- 4H-SiC, rhenium atom occupying a silicon lattice site, 4H polytype, charge 0, spin 1/2, on the hexagonal site of Si, about Cs symmetry, nucleus: Re with 4 C at 2.00 to 2.01 Å, part of the defect and with the most spin: PBEsol on HSE06 geometries (remark: a mean over unlike nuclei or directions) Voronoi spin population of the atom 0.647 electrons
- ferroelectric orthorhombic HfO2, tantalum–zirconium defect pair (Ta_Hf–Zr_Hf), charge 0, spin 1/2, about C1 symmetry, nucleus: Zr with 7 O at 2.04 to 2.28 Å, part of the defect, 3.77 Å from the atom with the most spin: DD-PBE0 on HSE06 geometries (remark: the electron may be partly the host's own) Voronoi spin population of the atom 0.020 electrons